Calculated properties

DFT-r2SCAN gives the sulfur-magnesium pair (S_O–Mg_Si) in quartz (SiO2) (P3_221) (remark: the host may rearrange around Mg_Si(0)) a complex binding energy (positive means attraction) for (Mg_Si–S_O)⁰ from Mg_Si⁰ + S_O⁰ of 3.61 eV.
r2SCAN+rVV10 with HSE06 band edges predicts that As on Ge's site in beta-GeS2 (P21/c) (site 4e at 0.34 0.5 0.7, in the growth that favours it most) has a defect formation energy ΔH_D,q (q = +1, E_F = E_V) of -0.62 eV, a defect formation energy ΔH_D,q (q = 0, E_F = E_V) of 1.00 eV and a defect formation energy ΔH_D,q (q = -1, E_F = E_V) of 3.16 eV.
r2SCAN with HSE06 band edges predicts that manganese replacing zirconium (Mn_Zr) in ZrP2O7 (Pnnm) (remark: further charges may be stable; The perfect crystal gains by a distortion that a defect or a carrier set off in another calculation, so it is probably unstable at 0 K, and these numbers are for the undistorted form) has an unpaired electron number in the q = 0 state of 3, an unpaired electron number in the q = -1 state of 4 and an unpaired electron number in the q = -2 state of 5.
DFT-HSE06 predicts that the (110) KYb(BH4)4 surface (C2/c) (top layer a half layer of K, then 4 H, from the bulk band edges) has an ionization potential of 8.2 eV.